First-principles data

(0001) face of alpha-quartz SiO2 bearing 9.7 geminal silanols per square nanometer, etch step (*O)2Si(OH)2 + HCOOH(g) → (*O)Si(OCHO)(OH)2 + *OH (HCOOH breaking the Si-O back bond), in-plane cell area of 1.44 nm² by r2SCAN+rVV10 (remark: charges from the smooth valence density) -> AIM atomic charge of the reacting Si at the TS geometry 3.21 e, AIM atomic charge of the reacting H at the TS geometry 0.68 e
β-Si3N4(0001) with 6.0 OH and 6.0 NH per nm², reaction AcOH → OAc* + H* (by O-H scission, opening one of the surface's Si-N bonds; AcOH = acetic acid), 1.50 nm² cell by r2SCAN+rVV10 (remark: the slab has a lower form) -> QTAIM charge of the reacting Si atom at the transition state 3.20 e, QTAIM charge of the reacting N atom at the transition state -2.01 e, QTAIM charge of the reacting O atom at the transition state -1.32 e, QTAIM charge of the reacting H atom at the transition state 0.43 e